- C8H6N2O2S4 in #2, 4 GPa: HSE06+D3 relative change in volume ΔV/V_0 -17.91 %
- Zn5Cd3Te8 in #160, 3 GPa: r2SCAN relative change in volume ΔV/V_0 -5.635 %
- HfRb4S4 in #121, 1 GPa: HSE06 relative change in volume ΔV/V_0 -12.20 %
- Ag2Cu2O3 in I41/amd, at 9 GPa: r2SCAN relative change in volume ΔV/V_0 -6.375 %
- NiAs-type VS in P63/mmc, at 10 GPa: r2SCAN relative change in volume ΔV/V_0 -5.180 %
- Al5PSb4 in I-4, at 1.5 GPa: HSE06 relative change in volume ΔV/V_0 -2.275 %
- ZnSnPb2Te4 in #123, 8 GPa: r2SCAN relative change in volume ΔV/V_0 -12.98 %
- SnHg2S2Te in #139, 4.5 GPa: r2SCAN relative change in volume ΔV/V_0 -7.018 %
- CrW2V5 in #139, 12 GPa: r2SCAN relative change in volume ΔV/V_0 -4.584 %
- corundum-type V2O3 in #167, 3 GPa: r2SCAN relative change in volume ΔV/V_0 -1.266 %
- Zr5Hf2C3N4 in #160, 12 GPa: r2SCAN relative change in volume ΔV/V_0 -4.238 %
- Pd2Ir in #139, 12 GPa: r2SCAN relative change in volume ΔV/V_0 -4.364 %
- MnTiO3 in #161, 5 GPa: r2SCAN relative change in volume ΔV/V_0 -2.618 %
- Cu4In2Sn in R-3m, at 3 GPa: r2SCAN relative change in volume ΔV/V_0 -4.341 %
- Ruddlesden–Popper V2Sr3O7, 3 GPa: r2SCAN relative change in volume ΔV/V_0 -1.849 %
- SiBr4 in #217, 1 GPa: HSE06+D3 (remark: doubtful: two programs disagree under rev-vdW-DF2) relative change in volume ΔV/V_0 -17.07 %
- Zr3Se2 in #139, 4.5 GPa: r2SCAN+D3(BJ) relative change in volume ΔV/V_0 -5.478 %
- IrCo5Ni4 in P3m1, at 5 GPa: PBEsol relative change in volume ΔV/V_0 -1.929 %
- Ca2MnI6 in P-31m, at 0.5 GPa: rev-vdW-DF2 relative change in volume ΔV/V_0 -3.038 %
- C26H10F4S4 in #14, 1 GPa: r2SCAN+D3(BJ) (remark: doubtful: two programs disagree under rVV10) relative change in volume ΔV/V_0 -5.955 %
- Cr2La2CSi2 in #139, 4 GPa: r2SCAN relative change in volume ΔV/V_0 -7.092 %
- GaZn2AgO4 in #121, 8 GPa: HSE06 relative change in volume ΔV/V_0 -5.503 %
- NiMo4Ru in #156, 10 GPa: r2SCAN relative change in volume ΔV/V_0 -3.530 %
- chalcopyrite MgGeAs2, 0.5 GPa: HSE06 relative change in volume ΔV/V_0 -0.807 %
- Ga2InSc2N5 in #160, 6 GPa: r2SCAN relative change in volume ΔV/V_0 -2.602 %
- TaTi2C in #194, 5 GPa: r2SCAN relative change in volume ΔV/V_0 -2.684 %
- TaAuBr6 in #148, 4 GPa: HSE06 relative change in volume ΔV/V_0 -13.40 %
- Zn4Au6NbTa in #123, 5 GPa: r2SCAN relative change in volume ΔV/V_0 -2.978 %
- Sn5SiC4 in #160, 4 GPa: r2SCAN+rVV10 relative change in volume ΔV/V_0 -4.389 %
- Zr4NiGa in P4/mcc, at 9 GPa: r2SCAN relative change in volume ΔV/V_0 -6.645 %
- Ge2S3H2 in #148, 1.5 GPa: HSE06+D3 relative change in volume ΔV/V_0 -11.38 %
- In2B3N5 in #119, 8 GPa: r2SCAN relative change in volume ΔV/V_0 -3.001 %